Calculated properties

We ran HSE06 ΔSCF on r²SCAN geometries on an O atom (of a hydroxyl; neighbours Ga at 1.92 Å (which has 4 O), Ga at 1.92 Å (4 O); H at 0.983 Å; 0.98 Å from the defect) at interstitial H (charge -1; as a hydroxyl; nearest metals Ga at 2.3 Å, Ga at 2.4 Å, Ga at 3.0 Å, Ga at 3.0 Å and Ga at 3.1 Å) in InGaZnO₄ in a low-density amorphous state at 5.53 g/cm³ (remark: a learned potential made the glass; metals trap two of the electrons, and in HSE06 such forms are almost never as stable as charge +1; includes a lasting rearrangement of the glass; without the cell's charged background, about 0.2 eV higher per unit of positive charge) and found that its XPS chemical shift ΔE_b of the O 1s level relative to its mean in the defect-free film is 1.95 eV.